{"compound": "monoclinic Ag₄AlIr₃S₈O₃₂", "space_group": "No. 12", "method": "HSE06", "magnetic moment [μ_B/atom]": 0.00}
{"compound": "monoclinic GaPd₂Ca₂", "space_group": "No. 15", "method": "r²SCAN", "density [g/cc]": 5.66, "energy relative to competing phases [meV atom⁻¹]": -37, "cohesive energy per atom [eV/atom]": 3.84, "Fermi-level density of states [per eV per atom]": 0.23}
{"compound": "pyrochlore Y2Ti2O7", "space_group": "Fd-3m", "method": "derived from a search for surface states (r²SCAN)", "surface band gap as a percentage of the bulk gap at the semi-local level [%]": 94}
{"compound": "YSn2", "space_group": "Cmcm", "system": "face: (0 1 0), rich: Y", "method": "PBEsol", "surface energy γ of the energetically favored (010) termination at the yttrium-rich limit [J/m²]": 0.87, "(010) work function (most stable termination, Y-rich limit) [eV]": 2.86}
{"compound": "triclinic TaGa₁₆La₇O₃₆", "space_group": "No. 1", "method": "HSE06", "calculated energy gap [eV]": 2.19}
{"compound": "Ag2SiO3", "space_group": "P212121", "method": "r²SCAN, averaged at 300 K, over all directions", "mean hole effective mass mh* [mₑ]": 2.69}
{"compound": "tetragonal CdCu₂GeTe₄", "space_group": "No. 121", "system": "Cl at an interstitial site", "method": "r²SCAN+rVV10, against HSE06's band edges", "donor ionisation energy (EC − ED) [eV]": 0.21, "acceptor level above the VBM [eV]": 0.64, "trap depth of the deepest defect level, relative to the nearest band edge [eV]": 0.21}
{"compound": "orthorhombic ZnGe₂O₅", "space_group": "No. 63", "method": "HSE06", "volume [Å3/atom]": 10.7}
{"compound": "beta-chromium arsenate", "system": "(100) surface", "method": "r²SCAN+rVV10", "remark": "about 1.4 eV more on a face of like energy; a learned potential puts a cut that couldn't be used 0.24 J/m² lower", "semilocal EA [eV]": 3.48, "ionization potential (semilocal DFT) [eV]": 5.91}
{"compound": "tetragonal Sc₄SbTe₃", "space_group": "No. 139", "method": "r²SCAN+rVV10", "density [g/cc]": 5.65, "energy relative to competing phases [meV atom⁻¹]": 50, "cohesive energy per atom [eV/atom]": 4.67, "Fermi-level density of states [per eV per atom]": 0.58}
{"compound": "tetragonal HgPd₅As", "space_group": "No. 123", "system": "(001) surface", "method": "r²SCAN", "remark": "on the Pd side of (001), with the saddle 0.53 eV below the gas", "ΔE‡_diss from H₂S(g) (r²SCAN) [eV]": 0.00}
{"compound": "orthorhombic cesium tungstate (Cs₂WO₄)", "space_group": "No. 62", "system": "(100) surface", "method": "r²SCAN+rVV10", "surface energy [J/m²]": 0.37}
{"compound": "cubic Sn₄CuS₈", "space_group": "No. 216", "method": "r²SCAN+rVV10", "volume [Å3/atom]": 21.9}
{"compound": "orthorhombic Mn₄ThCaGe₄", "space_group": "No. 65", "system": "(311) surface", "method": "r²SCAN", "surface energy [J/m²]": 1.02}
{"compound": "monoclinic InCuPd₄", "space_group": "No. 12", "method": "r²SCAN", "density [g/cc]": 11.03, "energy relative to competing phases [meV atom⁻¹]": 70, "cohesive energy per atom [eV/atom]": 4.09, "Fermi-level density of states [per eV per atom]": 0.33}
{"compound": "orthorhombic scandium monogermanide (ScGe)", "space_group": "No. 63", "method": "RPA on RPBE's orbitals, for r²SCAN's lowest face", "RPA surface energy [J/m²]": 1.23}